Computed values

crystal, symmetry, case, theory, remark, result
Al3Sc, Pm-3m, "L1₂, equal biaxial tensile strain within (111), zero stress normal to the plane", r2SCAN, not checked against measurements; approximate; only a few wavevectors were tested, σ_true at first loss of stability (by phonon softening) 12.8 GPa; biaxial ε_eng at instability onset 10.7 %
InAs, F-43m, "under uniaxial compression along [111], all other stress components relaxed", r2SCAN, not checked against measurements; approximate; only a few wavevectors were tested, Cauchy stress at the first lattice instability (elastic type) 14.1 GPa; compressive engineering strain at first instability 19.2 %
Pd2Si, P-62m, "Fe2P-type phase, under pure shear stress on (01-10) along [0001]", r2SCAN, not checked against measurements; approximate; only a few wavevectors were tested, Cauchy stress at the first lattice instability (elastic type) 7.87 GPa; critical engineering shear strain γc for the first lattice instability 8.1 %
TiAl3, I4/mmm, "D0₂₂, uniaxial tension along [001], other stresses relaxed", r2SCAN, not checked against measurements; approximate; only a few wavevectors were tested, σ_true at first loss of stability (by phonon softening) 26.2 GPa; critical engineering tensile strain εc for the first lattice instability 20.2 %
MgAl2O4, Fd-3m, "spinel structure, in shear on (111) along [11-2], other stresses relaxed", r2SCAN, not checked against measurements; approximate; only a few wavevectors were tested, σ_true at first loss of stability (by phonon softening) 14.6 GPa; critical engineering shear strain γc for the first lattice instability 33.2 %
MoS2, P63/mmc, "2H polytype, in shear on (10-10) along [-12-10], other stresses relaxed", r2SCAN+rVV10, not checked against measurements; approximate; only a few wavevectors were tested, Cauchy stress at the first lattice instability (elastic type) 9.98 GPa; critical engineering shear strain γc for the first lattice instability 14.5 %